Calculated properties

Compound	Space group	System	Functional	Result
Nb4FeGa(100) slab	P4/mcc	-	r²SCAN	γ_surf 2.3 J/m²
Mg8Hf3BiN2	P-3m1	-	PBEsol	shear modulus 26 GPa; Young's modulus E 69 GPa
Ca3Sc4O9	Amm2	-	r²SCAN	density 3.80 g/cm^3; ΔE vs. competing phases 30 meV per atom; cohesive energy 6.60 eV atom⁻¹
Ba2Sr2NiCu4Ga	P2_1/m	-	r²SCAN	B0 17 GPa
half-Heusler ZrCoSb	-	-	r²SCAN+rVV10	atomic volume 18 Å^3/atom
Be(HCO3)2	C2221	-	r²SCAN+rVV10	ΔHf -1.6 eV atom⁻¹
Yb3SiO	Pnma	-	r²SCAN+rVV10	shear modulus 42 GPa; Young's modulus E 107 GPa
Ni3PtGa3Al	R3	-	r²SCAN	density 9.75 g/cm^3; ΔE vs. competing phases 55 meV per atom; cohesive energy 4.49 eV atom⁻¹; electronic DOS g(EF) 0.28 per eV per atom
Zr3Co4Si4	Immm	-	r²SCAN	B0 176 GPa
CuScS2	C2/m	(103) surface	r²SCAN	γ_surf 0.5 J/m²
Mn4VN5	P4/nmm	-	r²SCAN	maximum magnetic moment on an individual atom 3.30 μB; spontaneous magnetization 0.00 T; unsigned degree of spin polarisation at EF 0.00 %; energy by which FM order is favored over the best competing order -118 meV per magnetic atom
Na4HgTe2	P4/mmm	-	r²SCAN+rVV10	atomic volume 29 Å^3/atom
CsMgI3	P63/mmc	-	r²SCAN+rVV10	density 4.46 g/cm^3; ΔE vs. competing phases -17 meV per atom; cohesive energy 2.87 eV atom⁻¹
gamma-TiCu(110) slab	P4/nmm	slab: large	RPBE	E_ads(H) from RPBE -0.71 eV
TiCoGe	Pnma	-	r²SCAN	density 7.25 g/cm^3; ΔE vs. competing phases 8 meV per atom; cohesive energy 5.00 eV atom⁻¹; electronic DOS g(EF) 0.49 per eV per atom
Au2SiS3(001) slab	P-1	-	r²SCAN+rVV10	γ_surf 0.3 J/m²